Simulation summary

crystal & symmetry & system & functional & CBM depth below vacuum [eV] \\
\hline
rhombohedral HfSiC$_{2}$ & R3m & (11$\bar{2}$0) slab, d$_{slab}$ = 9.8 Å & HSE06@PBE & 2.64 \\
rhombohedral InCdScO$_{4}$ & R3m & (11$\bar{2}$0) slab, d$_{slab}$ = 6.8 Å & r2SCAN meta-GGA & 3.77 \\
orthorhombic Ga$_{2}$InAs$_{3}$ & Imm2 & (010) slab, d$_{slab}$ = 18.3 Å & MS2 & 4.27 \\
Al2GaAs3 & P3m1 & (11-20) surface, 4.0 Å film & PBE0@PBE & 3.09 \\